Calculated properties

Calculations on Hg<sub>3</sub>Cd<sub>4</sub>SeTe<sub>6</sub> (R3m) with Stillinger-Weber (force field) yield a G<sub>H</sub> of 18.38 GPa, a Young's modulus E in the Hill approximation of 48.39 GPa, an elastic constant C<sub>11</sub> of 70.69 GPa, an elastic constant C<sub>12</sub> of 31.69 GPa, an elastic constant C<sub>13</sub> of 29.33 GPa and an elastic constant C<sub>33</sub> of 73.49 GPa. With GGA-PBE, we obtain for AlGaInP<sub>3</sub> (Imm2) (using the InGaAlAs<sub>3</sub> cell parameters) a G<sub>H</sub> of 36.87 GPa, a Young's modulus E in the Hill approximation of 84.30 GPa, a ν<sub>VRH</sub> of 0.143, a speed of sound (longitudinal, polycrystalline) of 5.177 km s⁻¹ and a transverse sound velocity v<sub>t</sub> of the polycrystalline aggregate of 3.341 km s⁻¹. Calculations on YGa<sub>6</sub>InN<sub>8</sub> (P-42m) with PET-MAD-S 1.6 (machine-learned potential) yield a G<sub>H</sub> of 77.63 GPa, a Young's modulus E in the Hill approximation of 201.7 GPa, an elastic constant C<sub>11</sub> of 231.0 GPa, an elastic constant C<sub>12</sub> of 135.5 GPa, an elastic constant C<sub>13</sub> of 135.0 GPa and an elastic constant C<sub>33</sub> of 231.1 GPa. Calculations on Ca2ZrSnO6 (Pmm2) with rigid-ion Morse (force field) yield a G<sub>H</sub> of 75.27 GPa, a Young's modulus E in the Hill approximation of 193.4 GPa, a ν<sub>VRH</sub> of 0.285, a speed of sound (longitudinal, polycrystalline) of 7.297 km s⁻¹, a transverse sound velocity v<sub>t</sub> of the polycrystalline aggregate of 4.003 km s⁻¹ and a θ<sub>D</sub>^el of 556.0 K. With PET-OMAD-S (machine-learned potential), we obtain for TaSi<sub>4</sub>C<sub>5</sub> (R3m) a G<sub>H</sub> of 98.79 GPa, a Young's modulus E in the Hill approximation of 256.0 GPa, an elastic constant C<sub>11</sub> of 409.6 GPa, an elastic constant C<sub>12</sub> of 93.33 GPa, an elastic constant C<sub>13</sub> of 108.7 GPa and an elastic constant C<sub>33</sub> of 441.4 GPa. Calculations on AlGa<sub>2</sub>N<sub>3</sub> (I-4m2) with GGA-PBE yield a G<sub>H</sub> of 107.9 GPa, a Young's modulus E in the Hill approximation of 269.3 GPa, an elastic constant C<sub>11</sub> of 356.1 GPa, an elastic constant C<sub>12</sub> of 44.16 GPa and an elastic constant C<sub>13</sub> of 136.5 GPa. With PET-OMat-S (machine-learned potential), we obtain for NiPdPtCr (Cmmm) a G<sub>H</sub> of 85.25 GPa and a Young's modulus E in the Hill approximation of 219.9 GPa. Calculations on ordered Sn<sub>1.5</sub>Ge<sub>0.5</sub>C (I-4m2) with PET-MAD-S 1.6 (machine-learned potential) yield a G<sub>H</sub> of 44.85 GPa, a Young's modulus E in the Hill approximation of 116.2 GPa, an elastic constant C<sub>11</sub> of 155.2 GPa, an elastic constant C<sub>12</sub> of 52.06 GPa, an elastic constant C<sub>13</sub> of 73.36 GPa and an elastic constant C<sub>33</sub> of 143.2 GPa. With PET-OMat-S+D3(BJ) (machine-learned potential), we obtain for Ga<sub>2</sub>AlScN<sub>4</sub> (Pm) a G<sub>H</sub> of 80.05 GPa and a Young's modulus E in the Hill approximation of 207.5 GPa. Calculations on ordered Ta<sub>0.5</sub>Nb<sub>0.5</sub>Si (R-3m) with PET-MAD-S 1.6 (machine-learned potential) yield a G<sub>H</sub> of 65.51 GPa, a Young's modulus E in the Hill approximation of 172.1 GPa, an elastic constant C<sub>11</sub> of 241.7 GPa, an elastic constant C<sub>12</sub> of 86.30 GPa, an elastic constant C<sub>13</sub> of 133.9 GPa and an elastic constant C<sub>33</sub> of 194.9 GPa. Calculations on ZrIrSi2 (Pmn21) with PET-OMat-S (machine-learned potential) yield a G<sub>H</sub> of 55.23 GPa, a Young's modulus E in the Hill approximation of 149.6 GPa, a ν<sub>VRH</sub> of 0.355, a speed of sound (longitudinal, polycrystalline) of 5.195 km s⁻¹, a transverse sound velocity v<sub>t</sub> of the polycrystalline aggregate of 2.466 km s⁻¹ and a θ<sub>D</sub>^el of 331.1 K. With SevenNet-l3i5 (machine-learned potential), we obtain for InAl2Sb3 (P3m1) a G<sub>H</sub> of 15.30 GPa, a Young's modulus E in the Hill approximation of 40.93 GPa, an elastic constant C<sub>11</sub> of 66.60 GPa, an elastic constant C<sub>12</sub> of 32.84 GPa, an elastic constant C<sub>13</sub> of 28.31 GPa and an elastic constant C<sub>33</sub> of 65.73 GPa.